DFT results

Crystal & Space group & Case & Functional & Surface energy σ [J/m2] \\
\hline
Cr5Si & P-3m1 & (10-12) surface & r²SCAN & 2.25 \\